Simulation summary

LAK on r2SCAN+rVV10 geometries run on γ-InSe (R3m) with Sn on 6.25% of the In sites (1.1×10²¹ cm⁻³), bulk layered crystal, periodic array of neutral dopants, site beside 3 Se and 1 In (in its layer's upper half, along z), at the undoped r2SCAN+rVV10 lattice, site symmetry 3m, no spin-orbit coupling (remark: not checked against measurements; another form is close in energy, and other methods may prefer it; its carriers are neither clearly free nor bound; the conduction band edge is ill-defined) finished: change in energy on doping of the lowest minority-spin level arising from the splitting of the conduction band edge = -0.352 eV, spectral weight of the lowest minority-spin CBM-derived level = 49 %, shift of the second-lowest minority-spin CBM-derived level upon doping = 0.159 eV, share of the conduction-band-edge spectral weight in its second-lowest split component (minority spin) = 49 %
rev-vdW-DF2//r2SCAN+rVV10 run on GaF3(01-12) at its sixfold site, reaction Ga* + F* + SiBr4(g) → GaBr* + SiFBr3(g) at a top Ga atom (originally bonded to 6 F), 2.01 nm² cell (remark: not checked against measurements) finished: ligand-uptake reaction energy = -0.84 eV